Simulation summary

* amorphous indium gallium oxide with an atomic In:Ga ratio of 1:2, O atom (bonded to 1 In and 2 Ga; 3.33 Å from the defect) at an O vacancy (charge +2; the missing O was bonded to 2 In and 1 Ga; nearest metals Ga at 2.1 Å, In at 2.2 Å, In at 2.4 Å, Ga at 2.9 Å and Ga at 3.4 Å): LAK on r²SCAN geometries (remark: such values missed their lab check; a learned potential made the glass) ¹⁷O C_Q 4.91 MHz
* amorphous gallium zinc oxide with an atomic Ga:Zn ratio of 2:1, O atom (bonded to 2 Ga; 2.19 Å from the defect) at an O vacancy holding one H (charge +1; as H on metal; the missing O was bonded to 2 Ga and 1 Zn; nearest metals Ga at 1.8 Å, Zn at 2.1 Å, Ga at 2.7 Å, Ga at 3.6 Å and Ga at 3.6 Å): LAK on r²SCAN geometries (remark: such values missed their lab check; a learned potential made the glass) ¹⁷O C_Q 4.31 MHz
* amorphous In-Ga oxide (In:Ga = 1:5), O atom (bonded to 1 In and 2 Ga at 1.88 to 2.17 Å), defect-free, quenched sample 8: r²SCAN with semicore states (remark: such values missed their lab check; a learned potential made the glass; the sign means little, as η is near 1) ¹⁷O C_Q -3.01 MHz
* amorphous InGaZnO_x (In/Ga/Zn molar ratio 1/4/1), O atom (bonded to 2 Ga and 1 Zn; 3.05 Å from the defect) at interstitial H (charge +1; as a hydroxyl; nearest metals Zn at 2.5 Å, Ga at 2.5 Å, Ga at 2.6 Å, Zn at 2.6 Å and Ga at 2.7 Å): r2SCAN meta-GGA (remark: such values missed their lab check; a learned potential made the glass) ¹⁷O C_Q 5.76 MHz, EFG asymmetry parameter η 0.46
* amorphous In-Ga-Zn oxide (In:Ga:Zn = 2:3:1), O atom (bonded to 1 In and 2 Ga; 2.81 Å from the defect) at an O vacancy holding two H (charge +2; as one H on metal and a hydroxyl; the missing O was bonded to 2 In and 1 Ga; nearest metals Ga at 1.8 Å, In at 2.1 Å, In at 2.5 Å, Ga at 2.9 Å and Zn at 3.1 Å): LAK on r²SCAN geometries (remark: such values missed their lab check; a learned potential made the glass) ¹⁷O C_Q 5.33 MHz